{"formula": "gaseous Mo(OMe)3", "case": "name: trimethoxomolybdenum", "xc": "binary-encounter-Bethe (BEB) theory on Hartree-Fock orbitals with an ωB97M-V threshold", "remark": "not checked against measurements", "σ_ion (total, electron impact, 8 eV) [Å²]": 0.0369, "σ_ion (total, electron impact, 10 eV) [Å²]": 0.349, "σ_ion (total, electron impact, 12 eV) [Å²]": 0.780, "σ_ion (total, electron impact, 15 eV) [Å²]": 2.25}
{"formula": "gaseous Cu(acac)(thf)", "case": "name: (acetylacetonato)(tetrahydrofuran)copper", "xc": "binary-encounter-Bethe (BEB) theory on G0W0 levels//ωB97X-D3(BJ)", "remark": "not checked against measurements", "σ_ion (total, electron impact, 8 eV) [Å²]": 0.134, "σ_ion (total, electron impact, 10 eV) [Å²]": 0.898, "σ_ion (total, electron impact, 12 eV) [Å²]": 1.98, "σ_ion (total, electron impact, 15 eV) [Å²]": 4.82, "σ_ion (total, electron impact, 20 eV) [Å²]": 11.4, "σ_ion (total, electron impact, 30 eV) [Å²]": 21.6}
{"formula": "gaseous Rh(N2)", "case": "name: (dinitrogen)rhodium", "xc": "binary-encounter-Bethe (BEB) theory on G0W0 levels//ωB97X-D3(BJ)", "remark": "not checked against measurements", "σ_ion (total, electron impact, 8 eV) [Å²]": 0.126, "σ_ion (total, electron impact, 10 eV) [Å²]": 1.12, "σ_ion (total, electron impact, 12 eV) [Å²]": 2.25, "σ_ion (total, electron impact, 15 eV) [Å²]": 3.66, "σ_ion (total, electron impact, 20 eV) [Å²]": 5.78, "σ_ion (total, electron impact, 30 eV) [Å²]": 8.61}
{"formula": "gaseous Mn(MeCp)(CO)2", "case": "name: dicarbonyl(methylcyclopentadienyl)manganese", "xc": "binary-encounter-Bethe (BEB) theory on G0W0 levels//ωB97X-D3(BJ)", "remark": "not checked against measurements; a ground state's spin is unsure", "σ_ion (total, electron impact, 8 eV) [Å²]": 0.156, "σ_ion (total, electron impact, 10 eV) [Å²]": 0.890, "σ_ion (total, electron impact, 12 eV) [Å²]": 1.92, "σ_ion (total, electron impact, 15 eV) [Å²]": 3.89, "σ_ion (total, electron impact, 20 eV) [Å²]": 8.81, "σ_ion (total, electron impact, 30 eV) [Å²]": 16.4}